Computed values

SCAN gives a neutral missing P atom (site 1 of 2) in Al₄NP₂As (Pmm2) (32-atom cell) (remark: doubtful: the moment doesn't fit the electron count, so bands are partly filled on this k-mesh) a total spin moment ms of the cell of 0.853 μ_B and a maximum spin magnetic moment on a single atom of 0.057 μ_B. optB86b-vdW gives a (001)-oriented slab of NiAu (about 14 Å thick, with Pd for the outermost Au) a WF of 5.06 eV. SOGGA gives the Ni₃Te₂Se₄ (110) surface (C2/m) (3.6 Å film) a WF of 4.72 eV. r2SCAN predicts that the MgLaIr₂Ge₂ (101̄0) surface (P3̄m1) (15.0 Å film) has a WF of 4.52 eV. HSE06 predicts that Cd₂STe (P3m1) has a calculated largest spacing between adjacent energy levels near the Fermi level of 0.864 eV and a calculated energy gap between occupied and unoccupied states of 0.864 eV. HSE06 predicts that Y substituting for Ti in delta′-Ti₂N (I4₁/amd) (1 in 20) has a near-Fermi-level density of states (DOS, window half-width ≈ 0.4 eV) of 0.317 states/eV per atom. HISS+SOC gives Ca2PbI6 (P-31m) a me* of 0.83 m_0. LDA predicts that the La₂AlSi (010) surface (Amm2) (11.2 Å film) has a near-Fermi-level density of states (DOS, window half-width ≈ 0.2 eV) of 1.016 states/eV per atom. HSE06 gives a neutral Ti vacancy (6-fold site) in Ti7Co6 (R-3m) (52-atom cell, Co-rich) (remark: doubtful: it includes the strain energy of another functional's geometry) a formation energy E_f of 2.59 eV. r2SCAN predicts that CoRh₇Al₈ (Cmmm) (middle pair) has a closest separation of the Co atom pair of 4.187 Å. LDA predicts that SrCaB₄C₄ (I422) (remark: doubtful: it includes the strain energy of another functional's geometry) has a ΔH_mix relative to SrB₂C₂ (I4/mcm) and CaB₂C₂ (I4/mcm) of 13.03 meV/atom. rev-vdW-DF2 gives the Sn₂Si₇C (112̄0) surface (R3m) (7.7 Å film) a near-Fermi-level density of states (DOS, window half-width ≈ 0.2 eV) of 0.337 states/eV per atom. PBEsol gives the InGaPAs (010) surface (Pmm2) (18.3 Å film) a surface energy of 0.66 J m-2. SOGGA11 gives Ge substituting for Al (9-fold site) in PdAl₃ (Pnma) (1 in 24) a near-Fermi-level density of states (DOS, window half-width ≈ 0.4 eV) of 0.260 states/eV per atom. PBEsol predicts that the Y₂ZrZn₃ (101̄0) surface (P3̄m1) (8.4 Å film) has a near-Fermi-level density of states (DOS, window half-width ≈ 0.2 eV) of 1.071 states/eV per atom. PBEsol predicts that Cs₂SrSe₂O₈ (R3̄m) has an average volume per atom of 17.6 Å3/atom.